First-principles data

Compound & Space group & System & Theory & Remark & Electron affinity χ [eV] \\
\hline
orthorhombic Ba2ZnS3 & Pnma, #62 & (001) face, top layer Ba, then S, from the bulk band edges & r²SCAN+rVV10 & - & 1.03 \\
orthorhombic BaYAgSe3 & Cmcm, #63 & (130) face, top layer Ag, then BaSe, from the bulk band edges & r²SCAN+rVV10 & - & 2.76 \\
PrAl3(BO3)4 & C2/c & (11-1) surface, ending in O over 2 O, from the bulk band edges & HSE06 & 4f levels left out & 1.43 \\
Be2Sn2AsP3 & C2 & (100) surface, ending in half a plane of AsP over BeSn, from the bulk band edges & HSE06 & - & 4.10 \\
tetragonal MgHgCd2Se4 & I-42m, #121 & (101) face, top layer a half layer of Hg, then Se, from the bulk band edges & r²SCAN+rVV10 & - & 5.25 \\
orthorhombic Sc3WO7 & C2221, #20 & (001) face, top layer a half layer of Sc2O3, then 2 O, from the bulk band edges & HSE06 & - & 2.97 \\
1:2 ordered perovskite Ba3MgNb2O9 & - & (10-10) face, top layer a half layer of BaMgO, then 2 O, from the bulk band edges & r2SCAN & - & 1.59 \\
rhombohedral Sr2Zr7O16 & R-3, #148 & (01-12) face, top layer a half layer of ZrO2, then O, from the bulk band edges & r2SCAN & - & 1.89 \\